Calculated properties

Hf4ZrN5 (R-3m), neutral N vacancy by r2SCAN -> total magnetic moment difference (cell with one vacancy minus perfect cell) 0.00 μB
Li4Fe3Cr3Sb2O16 (Cm), neutral V_O by r2SCAN -> total magnetic moment difference (cell with one vacancy minus perfect cell) 0.00 μB
Zr6Pd7Ga16 (Fm-3m), neutral V_Pd by r2SCAN -> total magnetic moment difference (cell with one vacancy minus perfect cell) 0.00 μB
TlSbTe2 (R-3m), neutral Te vacancy by r2SCAN+rVV10 -> total magnetic moment difference (cell with one vacancy minus perfect cell) 0.00 μB